DFT results

DFT (PBEsol) run on copper interfacial diffusion at the coincidence-lattice interface of Ir(111) against O-terminated SiO2 α-quartz (0001), lattices matched 13:4 by surface cells, in-plane rotation 13.9°, SiO2 lattice strained to fit by -0.4% and -0.4% (remark: the same calculation in r2SCAN missed its lab check; an idealized interface) finished: ΔE_sub of Cu relative to the most stable Cu state there = 0.00 eV, energy of substitutional Cu paired with an Ir-site vacancy, relative to the lowest-energy Cu state there = 0.26 eV, energy of interstitial or interstitialcy Cu above the most favourable Cu configuration there = 0.27 eV